Computed values

Formula & Symmetry & Method & Result \\
\hline
LiCu$_2$P$_2$ & #139 & r²SCAN & elastic constant (C11) 172 GPa; elastic constant (C12) 36.4 GPa; elastic constant (C13) 68.8 GPa; elastic constant (C33) 224 GPa; elastic constant (C44) 44.9 GPa; elastic constant (C66) 14.4 GPa \\
Zr(PO$_4$)F & #15 & r²SCAN & elastic constant (C11) 250 GPa; elastic constant (C12) 43.9 GPa; elastic constant (C13) 92.3 GPa; elastic constant (C22) 43.4 GPa; elastic constant (C23) 8.6 GPa; elastic constant (C33) 143 GPa \\
C$_{12}$H$_{12}$Ho$_2$N$_2$O$_{16}$ & #2 & r²SCAN+rVV10 & elastic constant (C45) -4.8 GPa; elastic constant (C46) -17.8 GPa; elastic constant (C56) -1.9 GPa \\
C$_{26}$H$_{22}$N$_6$ & #2 & r²SCAN+rVV10 & elastic constant (C11) 21.1 GPa; elastic constant (C12) 12.3 GPa; elastic constant (C13) 6.1 GPa; elastic constant (C22) 23.4 GPa; elastic constant (C23) 8.7 GPa; elastic constant (C33) 28.3 GPa \\
Ba$_2$PdP$_2$ & #12 & r²SCAN+rVV10 & elastic constant (C44) 29.9 GPa; elastic constant (C55) 39.4 GPa; elastic constant (C66) 23.8 GPa; elastic constant (C15) -2.9 GPa; elastic constant (C25) 5.0 GPa; elastic constant (C35) -2.5 GPa \\
CoIr & #59 & r²SCAN & elastic constant (C11) 516 GPa; elastic constant (C12) 153 GPa; elastic constant (C13) 186 GPa; elastic constant (C22) 517 GPa; elastic constant (C23) 177 GPa; elastic constant (C33) 443 GPa \\
Sr(OH)Cl·4H$_2$O & #2 & r²SCAN+rVV10 & elastic constant (C24) 0.9 GPa; elastic constant (C25) -0.7 GPa; elastic constant (C26) 2.0 GPa; elastic constant (C34) 0.7 GPa; elastic constant (C35) -9.2 GPa; elastic constant (C36) 2.0 GPa \\
Ta3Nb3Sb2 & Pmm2 & r²SCAN & elastic constant (C11) 348 GPa; elastic constant (C12) 107 GPa; elastic constant (C13) 108 GPa; elastic constant (C22) 368 GPa; elastic constant (C23) 103 GPa; elastic constant (C33) 359 GPa \\
NiOF$_3$ & #2 & r²SCAN+U+rVV10 & elastic constant (C45) 0.1 GPa; elastic constant (C46) 9.6 GPa; elastic constant (C56) 5.2 GPa \\
Ag$_2$NiInF$_7$ & #74 & r²SCAN+U & elastic constant (C44) 23.1 GPa; elastic constant (C55) 22.4 GPa; elastic constant (C66) 16.9 GPa \\
Ni$_5$Zn$_4$Ga & #123 & r²SCAN & elastic constant (C11) 242 GPa; elastic constant (C12) 113 GPa; elastic constant (C13) 161 GPa; elastic constant (C33) 188 GPa; elastic constant (C44) 118 GPa; elastic constant (C66) 82.4 GPa \\
triclinic C9H10EuN3O9 & P-1, No. 2 & r²SCAN+rVV10 & elastic constant (C24) -2.3 GPa; elastic constant (C25) -1.9 GPa; elastic constant (C26) 13.3 GPa; elastic constant (C34) 0.1 GPa; elastic constant (C35) -5.4 GPa; elastic constant (C36) 4.7 GPa \\
L12 MnNi3 & Pm-3m & r²SCAN & elastic constant (C11) 265 GPa; elastic constant (C12) 153 GPa; elastic constant (C44) 148 GPa \\
PdTe$_2$ (palladium ditelluride) & #12 & r²SCAN+rVV10 & elastic constant (C11) 119 GPa; elastic constant (C12) 53.7 GPa; elastic constant (C13) 56.1 GPa; elastic constant (C22) 122 GPa; elastic constant (C23) 57.0 GPa; elastic constant (C33) 85.6 GPa \\
Cs$_2$NaInBi$_2$ & #72 & r²SCAN+rVV10 & elastic constant (C11) 33.2 GPa; elastic constant (C12) 11.2 GPa; elastic constant (C13) 4.4 GPa; elastic constant (C22) 27.2 GPa; elastic constant (C23) 11.1 GPa; elastic constant (C33) 36.3 GPa \\
Nb$_2$Mn$_3$Al & #194 & r²SCAN & elastic constant (C11) 254 GPa; elastic constant (C12) 36.3 GPa; elastic constant (C13) 44.9 GPa; elastic constant (C33) 259 GPa; elastic constant (C44) 99.2 GPa \\